DFT results

crystal	case	functional	remark	result
V_N near the HfO₂/GaN(0001) interface	1.5 Å into the GaN from interface 1, the Ga face, (0001), of GaN against HfO2, total charge +1, reaction: the N vacancy + H2 → 2 H on its cations	DFT-HSE06	one path at one site in one model; the start was held apart, and is no minimum; a doubtful saddle; may include a change elsewhere in the stack; no saddle lies above both ends; the climb out of an intermediate well exceeds this barrier; more than one step, with one saddle converged; not checked against measurements	forward activation energy 0.00 eV
an As dangling bond (backed by one As, one Ga and one In) near the interface of Al2O3 on As-terminated In0.5Ga0.5As(001)	1.4 Å into the In0.5Ga0.5As from interface 2, the lower As-terminated (001) face of In0.5Ga0.5As against Al2O3, total charge 0, reaction: among the atoms of As-H + HCl, a step that breaks As-H, As-H and Ga-As and forms As-As and H-H	HISS	one path at one site in one model; a more direct path may be much lower; not checked against measurements	forward activation energy 2.19 eV; back-reaction barrier, Eb,rev 0.93 eV
O vacancy close to the SiO₂/Si₀.₂₅Ge₀.₇₅(001) interface, with unstrained Si₀.₂₅Ge₀.₇₅	0.1 Å into the Si0.25Ge0.75 from interface 1, total charge +1, reaction: Si-H-Si → Si-Si + H on a nearby anion	DFT-r2SCAN	one path at one site in one model; not checked against measurements	forward activation energy 1.91 eV
C₃≡Si• defect near the nitrided SiO₂/4H-SiC interface on the (0001) and (000-1) faces	0.7 Å into the 4H-SiC from interface 1, the Si face, (0001), of 4H-SiC against nitrided SiO2, total charge 0, reaction: Si• + H2S → Si-SH + H	HISS	one path at one site in one model; the bonds that change differ from those named; not checked against measurements	forward activation energy 0.16 eV
V_O near the Al₂O₃/Al₀.₂₅Ga₀.₇₅N(0001) interface	4.7 Å into the amorphous Al2O3 from interface 2, the N face, (000-1), of Al0.25Ga0.75N against Al2O3, total charge +1, reaction: H in the O vacancy → the vacancy + H on a nearby anion	DFT-r2SCAN	one path at one site in one model; not checked against measurements	forward activation energy 3.18 eV; back-reaction barrier, Eb,rev 0.26 eV; reaction energy ΔEr (EFS − EIS) 2.92 eV
an O vacancy near the interface of GeO2 on Ge(001)	0.6 Å into the amorphous GeO2 from interface 1, total charge 0, reaction: among the atoms of Ge-Ge + HCl, a step that breaks Ge-Ge and O-H and forms Ge-Cl, Ge-O, Ge-H and Ge-O	r2SCAN+rVV10	one path at one site in one model; a more direct path may be much lower; may include a change elsewhere in the stack; not checked against measurements	forward activation energy 0.43 eV; back-reaction barrier, Eb,rev 2.10 eV
ordinary Al–O bond in the vicinity of the interface of amorphous Al₂O₃ on amorphous Si₃N₄	1.1 Å into the amorphous Al2O3 from interface 1, total charge 0, reaction: Al-O + H2 → Al-H + H-O	DFT-r2SCAN	one path at one site in one model; not checked against measurements	forward activation energy 1.54 eV; back-reaction barrier, Eb,rev 0.47 eV; reaction energy ΔEr (EFS − EIS) 1.08 eV
a Si dangling bond (backed by two Ge and one O) near the interface of HfO2/SiO2 on Si0.75Ge0.25(001) strained to Si	0.4 Å into the Si0.75Ge0.25 from interface 4, the lower (001) face of Si0.75Ge0.25 against SiO2, total charge 0, reaction: Si• + HF → Si-F + H	RPBE	one path at one site in one model; the released atom ends up bonded, not free; an end point may not be fully relaxed; more than one step, with one saddle converged; the path dips below its start; not checked against measurements	forward activation energy 1.18 eV
a regular Al-O bond near the interface of Al2O3 on Si(001)	1.8 Å into the amorphous Al2O3 from interface 1, the upper (001) face of Si against Al2O3, total charge 0, reaction: Al-O + H2O → Al-OH + H-O	DFT-r2SCAN	one path at one site in one model; an end point may not be fully relaxed; more than one step, with one saddle converged; the path dips below its start; not checked against measurements	forward activation energy 0.44 eV
a regular Al-O bond near the interface of amorphous Al2O3 on monolayer MoS2	2.1 Å into the amorphous Al2O3 from interface 1, total charge 0, reaction: Al-O + H2 → Al-H + H-O	HSE06+D3(BJ)	one path at one site in one model; may include a change elsewhere in the stack; not checked against measurements	forward activation energy 1.62 eV
vacant O site near the boundary between non-crystalline HfO₂ and non-crystalline SiO₂ (model 2)	1.0 Å into the amorphous HfO2 from interface 1, total charge +2, reaction: H in the O vacancy + H on a nearby anion → the vacancy + H2	DFT-r2SCAN	one path at one site in one model; the reactants have a lower arrangement; not checked against measurements	forward activation energy 0.63 eV; reaction energy ΔEr (EFS − EIS) 0.51 eV
threefold-coordinated Ge with two Si and one Ge neighbours and an unpaired dangling bond, near SiO₂ on relaxed Si₀.₅Ge₀.₅(001)	1.4 Å into the Si0.5Ge0.5 from interface 1, total charge 0, reaction: Ge-F + H2O → Ge-OH + HF	DFT-r2SCAN	one path at one site in one model; not checked against measurements	forward activation energy 1.00 eV; back-reaction barrier, Eb,rev 0.80 eV; reaction energy ΔEr (EFS − EIS) 0.20 eV
N dangling bond (backed by two Ga and one Al) near the interface of Si₃N₄ on the polar faces of Al₀.₂₅Ga₀.₇₅N	0.8 Å into the Al0.25Ga0.75N from interface 2, the N face, (000-1), of Al0.25Ga0.75N against Si3N4, total charge 0, reaction: N-H + H′2 → N-H′ + HH′	r2SCAN+rVV10	one path at one site in one model; more than one step, with one saddle converged; not checked against measurements	forward activation energy 1.75 eV; back-reaction barrier, Eb,rev 1.75 eV
an O vacancy near the interface of amorphous Hf0.5Zr0.5O2 on amorphous SiO2	0.3 Å into the amorphous Hf0.5Zr0.5O2 from interface 1, total charge 0, reaction: the O vacancy + H2 → 2 H on its cations	DFT-r2SCAN	one path at one site in one model; the H2 is bound to the site; the reactants have a lower arrangement; not checked against measurements	forward activation energy 0.10 eV; reaction energy ΔEr (EFS − EIS) -1.14 eV
intact Zn–O bond near the interface of amorphous Al₂O₃ on a ZnO(11-20) substrate	0.1 Å into the ZnO from interface 1, total charge 0, reaction: Zn-O + H2 → Zn-H + H-O	r2SCAN+rVV10	one path at one site in one model; the reactants have a lower arrangement; not checked against measurements	forward activation energy 0.16 eV; reaction energy ΔEr (EFS − EIS) -0.24 eV
an O vacancy near the interface of HfO2 on Ga-terminated GaAs(001)	0.1 Å into the GaAs from interface 1, the upper cation-terminated (001) face of GaAs against HfO2, total charge 0, reaction: the O vacancy + H2 → 2 H on its cations	RPBE	one path at one site in one model; not checked against measurements	forward activation energy 1.50 eV
V_O near the interface of orthorhombic Hf₀.₅Zr₀.₅O₂ with its (100) face on amorphous Al₂O₃	0.8 Å into the orthorhombic Hf0.5Zr0.5O2 from interface 1, total charge 0, reaction: the O vacancy + H2 → 2 H on its cations	r2SCAN+rVV10	one path at one site in one model; the bonds that change differ from those named; the start was held apart, and is no minimum; a carrier stays in the bands, so the reacting atoms have another charge; not checked against measurements	forward activation energy 0.46 eV; reaction energy ΔEr (EFS − EIS) -0.10 eV
oxygen vacancy near the a-Al₂O₃/a-SiO₂ interface	6.1 Å into the amorphous SiO2 from interface 1, total charge 0, reaction: among the atoms of Si-Si + a free H atom, a step that forms Si-H	LC-ωPBE	one path at one site in one model; a more direct path may be much lower; not checked against measurements	forward activation energy 0.08 eV; back-reaction barrier, Eb,rev 3.59 eV